Calculated properties

r²SCAN+D4 run on rhombohedral BiSbTe3 in #160 finished: formation energy = -0.20 eV per atom
DFT-PBE run on tetragonal lithium manganese antimonide Li6Mn4Sb5 in #82 finished: formation energy = -0.22 eV per atom
DFT-r2SCAN run on Bi2CuO4 in Pnnm finished: formation energy = -1.10 eV per atom
r²SCAN+rVV10 run on orthorhombic iridium vanadium oxide IrVO4 in #18, spin polarisation off finished: formation energy = -1.80 eV per atom
DFT-PBE run on cubic rubidium tantalum selenide Rb3TaSe4 in #217 finished: formation energy = -1.12 eV per atom
DFT-r2SCAN run on LiZnBN2 in I-4m2 finished: formation energy = -0.72 eV per atom
DFT-r2SCAN run on W9O25Cl4 in P-1 finished: formation energy = -2.14 eV per atom
DFT-r2SCAN run on trigonal Rh-Ir-Pt compound Rh2IrPt in #156 finished: formation energy = -0.01 eV per atom
HSEsol run on orthorhombic ordered K1.5Na0.5S in #72 finished: formation energy = -1.14 eV per atom
HSEsol run on tetragonal sodium zinc arsenide NaZnAs in #129 finished: formation energy = -0.51 eV per atom
r²SCAN+U run on orthorhombic FeGaSb2O8 in #47 finished: formation energy = -1.79 eV per atom
DFT-PBE run on monoclinic cesium lead vanadium iodide Cs2PbVI6 in #14 finished: formation energy = -0.94 eV per atom